Calculated properties

| crystal | symmetry | case | theory | strain-induced change in total energy [meV atom⁻¹] | average in-plane normal stress (+ tensile, − compressive) [GPa] |
|---|---|---|---|---|---|
| ordered Sn0.25Si0.75O2 | Immm | (001)-plane biaxial strain: -1% | rigid-ion Morse (force field) | 3.944 | -6.946 |